Calculated properties

| crystal | symmetry | system | method | result |
|---|---|---|---|---|
| α-copper gallium oxide | - | - | AFQMC on cohesion (against r2SCAN+rVV10) | correction by AFQMC to the cohesive energy -0.17 eV per atom |
| Bi2O2(SO4) | C2/c | - | the RPA on the bulk modulus (on r2SCAN's orbitals) | bulk modulus by the RPA 110.6 GPa |
| SrMn4O8 | C2/m | - | HSE06 hybrid DFT | theoretical least direct gap 2.95 eV; density 4.05 g/cm³; energy above competing phases 1 meV/atom |
| scheelite-type barium molybdate | - | gap: HSE06, wavelength: 589, thickness: 500 | r2SCAN+U with independent particles and HSE06's gap, where absorption reaches 1 per μm | photon energy at which absorption reaches 1 per μm 5.67 eV |
| CaCuP | P63/mmc | (0001) surface | r2SCAN meta-GGA | work function 2.0 eV |
| barium calcium phosphide (BaCa2P2) | P-3m1 | - | AFQMC on cohesion (with the RPA's size correction) | cohesive energy by AFQMC 3.78 eV per atom; share of the cohesive energy that comes from correlation 36.4 % |
| low-pressure magnesium boron nitride | - | - | r2SCAN meta-GGA | theoretical band gap 2.0 eV |
| Ni4O(PO4)2 | P21/c | - | r2SCAN+U | volume 10 Å³/atom |